crystal & space group & case & functional & electronic DOS in a window of about ±0.4 eV centered on the Fermi energy [states/eV per atom] \\
\hline
Ba$_2$Sr$_2$Ca$_3$ & R$\bar{3}$m, rhombohedral & - & DFT (PBEsol) & 1.407 \\
Hf5Sn3 & P63/mcm & Nb substituting for Hf (8-fold site), 1 in 20 & DFT (r2SCAN) & 0.553 \\
Ta6WMo & I4/mmm & neutral W-on-Mo antisite, 32-atom cell & hybrid DFT (HSE06) & 0.893 \\
CaSi$_3$ & I4/mmm, tetragonal & Sc substituting for Ca (17-fold site), 1 of 16 replaced & hybrid DFT (HSE06) & 0.283 \\